First-principles data

MACE-MPA-0 (machine-learned potential) predicts that Sc5InN6 (P2/m) (+2% uniaxial strain along [010]) (remark: without LO-TO splitting) has a highest phonon wavenumber at q = 0 (without LO–TO splitting) of 617 1/cm.
r²SCAN gives LaYScAlO₆ (R3) (+2.4% biaxial strain in the (10-10) plane, other dimensions held) an energy relative to the unstrained structure of 14.70 meV/atom and a direction-averaged in-plane stress σ_ip (positive for tension) of 8.256 GPa.